{"formula": "ZnSnO3 (zinc tin trioxide)", "sg": "Pnc2", "case": "(010) face, t_film = 3.9 Å", "xc": "DFT-PBEsol", "valence band maximum below the vacuum level [eV]": 6.23}
{"formula": "KTaO3 (potassium metatantalate)", "sg": "C2/c", "case": "(010) face, t_film = 10.6 Å", "xc": "vdW-DF", "valence band maximum below the vacuum level [eV]": 5.82}
{"formula": "(001)-oriented Ta4SiSe8 surface", "sg": "F-43m", "case": "t_film = 10.3 Å", "xc": "DFT (r2SCAN)", "valence band maximum below the vacuum level [eV]": 4.49}
{"formula": "Rb2HOCl", "sg": "P21/m", "case": "(010) surface, 8.8 Å film", "xc": "DFT (LDA)", "valence band maximum below the vacuum level [eV]": 4.86}